amorphous indium-zinc oxide (5:1 In:Zn), In atom (bonded to 4 O; to 5 O without the defect; 3.33 Å from the defect) at interstitial H (charge -1; as a hydroxyl; nearest metals In at 2.6 Å, In at 3.0 Å, In at 3.0 Å, In at 3.3 Å and In at 3.3 Å) | r2SCAN meta-GGA (remark: such values missed their lab check, which had only other elements; a learned potential made the glass; the structure isn't a minimum in HSE06; it may ionize in a larger cell; metals trap two of the electrons, and in HSE06 such forms are almost never as stable as charge +1; includes a lasting rearrangement of the glass) | quadrupole coupling constant C_Q of ¹¹⁵In -266 MHz | EFG asymmetry parameter η 0.74
amorphous indium-gallium oxide (1:1 In:Ga), In atom (bonded to 5 O; 3.51 Å from the defect) at an O vacancy (charge +2; the missing O was bonded to 1 In and 3 Ga; nearest metals Ga at 2.2 Å, Ga at 2.3 Å, Ga at 2.3 Å, In at 2.7 Å and Ga at 3.0 Å) | HSE06 on r2SCAN geometries (remark: such values missed their lab check, which had only other elements; a learned potential made the glass) | quadrupole coupling constant C_Q of ¹¹⁵In 279 MHz
a-In–Ga–Zn–O with cation ratio In:Ga:Zn = 1:2:1, In atom (bonded to 6 O; 3.55 Å from the defect) at an O vacancy with one H 3.9 Å away (charge -1; as H on metal; the missing O was bonded to 1 In and 2 Ga; the metals nearest to the vacant site are In at 1.4 Å, Ga at 1.7 Å, Zn at 2.2 Å, Ga at 2.8 Å and Zn at 3.6 Å) | LAK on r2SCAN geometries (remark: such values missed their lab check, which had only other elements; a learned potential made the glass; metals trap two of the electrons, and in HSE06 such forms are almost never as stable as charge +1) | quadrupole coupling constant C_Q of ¹¹⁵In 238 MHz
a-InGaZnO4 at a low density of 5.53 g/cm³, In atom (with a share of the trapped electrons; neighbours O at 2.11, 2.17, 2.21 and 2.54 Å; nearest metal Zn at 2.73 Å; 1.75 Å from the defect) at an O vacancy with one H 3.2 Å away (charge -1; as H on metal; the missing O was bonded to 3 In and 1 Ga; the metals nearest to the vacant site are Zn at 1.4 Å, In at 1.8 Å, In at 2.3 Å, Ga at 3.0 Å and Ga at 3.5 Å) | LAK on r2SCAN geometries (remark: such values missed their lab check, which had only other elements; a learned potential made the glass; metals trap two of the electrons, and in HSE06 such forms are almost never as stable as charge +1; includes a lasting rearrangement of the glass) | quadrupole coupling constant C_Q of ¹¹⁵In -292 MHz | EFG asymmetry parameter η 0.32
a-In–Ga–Zn–O with cation ratio In:Ga:Zn = 10:1:1, In atom (bonded to 5 O at 2.08 to 2.19 Å), undefected host, quenched structure no. 5 | LAK on r2SCAN geometries (remark: such values missed their lab check, which had only other elements; a learned potential made the glass) | quadrupole coupling constant C_Q of ¹¹⁵In 227 MHz
In2O3 in the amorphous state, In atom (with a share of the trapped electrons; neighbours O at 2.03, 2.18 and 2.26 Å; nearest metal In at 2.77 Å; 2.91 Å from the defect) at interstitial H (charge -1; as a hydroxyl; nearest metals In at 2.7 Å, In at 2.8 Å, In at 2.9 Å, In at 3.2 Å and In at 3.7 Å) | r2SCAN meta-GGA (remark: such values missed their lab check, which had only other elements; a learned potential made the glass; metals trap two of the electrons, and in HSE06 such forms are almost never as stable as charge +1) | quadrupole coupling constant C_Q of ¹¹⁵In -398 MHz | EFG asymmetry parameter η 0.70
amorphous indium-gallium oxide (2:1 In:Ga), In atom (bonded to 5 O; to 6 O without the defect; 3.35 Å from the defect) at interstitial H (charge +1; as a hydroxyl; nearest metals In at 2.6 Å, In at 2.6 Å, In at 2.8 Å, Ga at 2.8 Å and Ga at 3.0 Å) | HSE06 on r2SCAN geometries (remark: such values missed their lab check, which had only other elements; a learned potential made the glass; the sign means little, as η is near 1) | quadrupole coupling constant C_Q of ¹¹⁵In 167 MHz
a-In–Ga–Zn–O with cation ratio In:Ga:Zn = 3:1:1, In atom (bonded to 5 O; to 6 O without the defect; 2.99 Å from the defect) at interstitial H (charge -1; as a hydroxyl; nearest metals Zn at 2.3 Å, In at 2.5 Å, Zn at 2.5 Å, In at 2.7 Å and In at 3.0 Å) | HSE06 on r2SCAN geometries (remark: such values missed their lab check, which had only other elements; a learned potential made the glass; metals trap two of the electrons, and in HSE06 such forms are almost never as stable as charge +1) | quadrupole coupling constant C_Q of ¹¹⁵In 197 MHz
amorphous In-Ga-Zn oxide (In:Ga:Zn = 1:1:4), In atom (bonded to 4 O; to 5 O without the defect; 2.54 Å from the defect) at an O vacancy holding one H (charge +1; as H on metal; the missing O was bonded to 1 In, 1 Ga and 2 Zn; nearest metals Ga at 1.8 Å, Zn at 2.0 Å, In at 2.5 Å, Zn at 2.6 Å and Ga at 3.2 Å) | r2SCAN meta-GGA (remark: such values missed their lab check, which had only other elements; a learned potential made the glass) | quadrupole coupling constant C_Q of ¹¹⁵In 266 MHz | EFG asymmetry parameter η 0.43
amorphous indium-zinc oxide (2:1 In:Zn), In atom (bonded to 6 O; to 5 O without the defect; 2.54 Å from the defect) at two interstitial H from a split H2 (charge 0; as one H on metal and a hydroxyl; the metals nearest to either H are Zn at 1.6 Å, Zn at 2.4 Å, In at 2.5 Å, Zn at 2.6 Å and In at 2.7 Å) | HSE06 on r2SCAN geometries (remark: such values missed their lab check, which had only other elements; a learned potential made the glass; the sign means little, as η is near 1) | quadrupole coupling constant C_Q of ¹¹⁵In 117 MHz
a-In–Ga–Zn–O with cation ratio In:Ga:Zn = 2:3:1, In atom (bonded to 5 O at 2.08 to 2.25 Å), undefected host, quenched structure no. 5 | r2SCAN with semicore states (remark: such values missed their lab check, which had only other elements; a learned potential made the glass) | quadrupole coupling constant C_Q of ¹¹⁵In -290 MHz
amorphous indium-gallium oxide (3:1 In:Ga), In atom (neighbours O at 2.19, 2.21, 2.21, 2.22 and 2.23 Å; H at 1.78 Å; nearest metal In at 3.11 Å; 1.78 Å from the defect) at an O vacancy with one H 3.6 Å away (charge -1; as H on metal; the missing O was bonded to 3 In and 1 Ga; the metals nearest to the vacant site are Ga at 1.3 Å, In at 1.7 Å, In at 2.6 Å, In at 2.6 Å and In at 3.7 Å) | r2SCAN meta-GGA (remark: such values missed their lab check, which had only other elements; a learned potential made the glass; metals trap two of the electrons, and in HSE06 such forms are almost never as stable as charge +1) | quadrupole coupling constant C_Q of ¹¹⁵In -266 MHz | EFG asymmetry parameter η 0.34
a-In–Ga–Zn–O with cation ratio In:Ga:Zn = 1:1:2, In atom (bonded to 6 O; 3.53 Å from the defect) at an O vacancy with one H 2.1 Å away (charge -1; as H on metal; the missing O was bonded to 2 Ga and 1 Zn; the metals nearest to the vacant site are Ga at 1.4 Å, Ga at 1.4 Å, Zn at 2.1 Å, In at 3.1 Å and Zn at 3.1 Å) | LAK on r2SCAN geometries (remark: such values missed their lab check, which had only other elements; a learned potential made the glass; metals trap two of the electrons, and in HSE06 such forms are almost never as stable as charge +1) | quadrupole coupling constant C_Q of ¹¹⁵In 184 MHz
a-In–Ga–Zn–O with cation ratio In:Ga:Zn = 1:3:6, In atom (bonded to 5 O; to 6 O without the defect; 2.45 Å from the defect) at an O vacancy (charge 0; the missing O was bonded to 3 In and 1 Zn; nearest metals In at 2.0 Å, Zn at 2.4 Å, In at 2.5 Å, In at 2.5 Å and In at 3.0 Å) | LAK on r2SCAN geometries (remark: such values missed their lab check, which had only other elements; a learned potential made the glass; it may ionize in a larger cell) | quadrupole coupling constant C_Q of ¹¹⁵In -192 MHz
amorphous indium-gallium oxide (1:2 In:Ga), In atom (bonded to 6 O; 2.15 Å from the defect) at an O vacancy (charge +2; the missing O was bonded to 1 In and 2 Ga; nearest metals Ga at 2.1 Å, In at 2.1 Å, Ga at 2.2 Å, Ga at 2.6 Å and Ga at 3.4 Å) | LAK on r2SCAN geometries (remark: such values missed their lab check, which had only other elements; a learned potential made the glass) | quadrupole coupling constant C_Q of ¹¹⁵In -116 MHz
a-In–Ga–Zn–O with cation ratio In:Ga:Zn = 2:1:1, In atom (bonded to 6 O; 3.91 Å from the defect) at interstitial H (charge +1; as a hydroxyl; nearest metals Zn at 2.5 Å, In at 2.6 Å, Zn at 2.7 Å, Ga at 2.9 Å and Zn at 2.9 Å) | LAK on r2SCAN geometries (remark: such values missed their lab check, which had only other elements; a learned potential made the glass; includes a lasting rearrangement of the glass) | quadrupole coupling constant C_Q of ¹¹⁵In -302 MHz
amorphous In-Ga-Zn oxide (In:Ga:Zn = 2:1:2), In atom (bonded to 5 O at 2.05 to 2.39 Å), defect-free, quenched sample 6 | LAK on r2SCAN geometries (remark: such values missed their lab check, which had only other elements; a learned potential made the glass) | quadrupole coupling constant C_Q of ¹¹⁵In 252 MHz
amorphous indium-zinc oxide (1:1 In:Zn), In atom (bonded to 4 O at 2.01 to 2.15 Å), undefected host, quenched structure no. 7 | LAK on r2SCAN geometries (remark: such values missed their lab check, which had only other elements; a learned potential made the glass) | quadrupole coupling constant C_Q of ¹¹⁵In 286 MHz
amorphous In-Ga-Zn oxide (In:Ga:Zn = 1:4:1), In atom (bonded to 5 O; 3.87 Å from the defect) at interstitial H (charge +1; as a hydroxyl; nearest metals Ga at 2.4 Å, Zn at 2.5 Å, Ga at 3.1 Å, Ga at 3.2 Å and Ga at 3.3 Å) | HSE06 on r2SCAN geometries (remark: such values missed their lab check, which had only other elements; a learned potential made the glass; includes a lasting rearrangement of the glass) | quadrupole coupling constant C_Q of ¹¹⁵In 266 MHz
a-In–Ga–Zn–O with cation ratio In:Ga:Zn = 3:2:1, In atom (bonded to 4 O; to 6 O without the defect; 2.04 Å from the defect) at an O vacancy (charge 0; the missing O was bonded to 2 In and 2 Ga; nearest metals Ga at 1.7 Å, Ga at 1.8 Å, In at 2.0 Å, In at 2.4 Å and In at 3.5 Å) | LAK on r2SCAN geometries (remark: such values missed their lab check, which had only other elements; a learned potential made the glass; includes a lasting rearrangement of the glass; the sign means little, as η is near 1) | quadrupole coupling constant C_Q of ¹¹⁵In -298 MHz
amorphous In-Ga-Zn oxide (In:Ga:Zn = 5:1:6), In atom (bonded to 5 O; 2.82 Å from the defect) at an O vacancy holding one H (charge +1; as H on metal; the missing O was bonded to 3 In and 1 Ga; nearest metals Ga at 1.7 Å, In at 2.4 Å, In at 2.4 Å, In at 2.8 Å and Zn at 3.5 Å) | LAK on r2SCAN geometries (remark: such values missed their lab check, which had only other elements; a learned potential made the glass) | quadrupole coupling constant C_Q of ¹¹⁵In 256 MHz
amorphous indium-zinc oxide (1:3 In:Zn), In atom (bonded to 6 O; 3.49 Å from the defect) at interstitial H (charge +1; as a hydroxyl; nearest metals Zn at 2.2 Å, Zn at 2.5 Å, In at 2.7 Å, In at 2.8 Å and Zn at 2.8 Å) | LAK on r2SCAN geometries (remark: such values missed their lab check, which had only other elements; a learned potential made the glass; the sign means little, as η is near 1) | quadrupole coupling constant C_Q of ¹¹⁵In -200 MHz
a-In–Ga–Zn–O with cation ratio In:Ga:Zn = 4:1:1, In atom (bonded to 5 O at 2.08 to 2.22 Å), undefected host, quenched structure no. 7 | LAK on r2SCAN geometries (remark: such values missed their lab check, which had only other elements; a learned potential made the glass) | quadrupole coupling constant C_Q of ¹¹⁵In -161 MHz
amorphous In-Ga-Zn oxide (In:Ga:Zn = 3:1:2), In atom (bonded to 5 O; 3.27 Å from the defect) at an O vacancy (charge +2; the missing O was bonded to 1 In, 1 Ga and 1 Zn; nearest metals Zn at 1.8 Å, Ga at 2.0 Å, In at 2.6 Å, In at 3.3 Å and In at 3.4 Å) | r2SCAN meta-GGA (remark: such values missed their lab check, which had only other elements; a learned potential made the glass; the structure isn't a minimum in HSE06) | quadrupole coupling constant C_Q of ¹¹⁵In 104 MHz | EFG asymmetry parameter η 0.73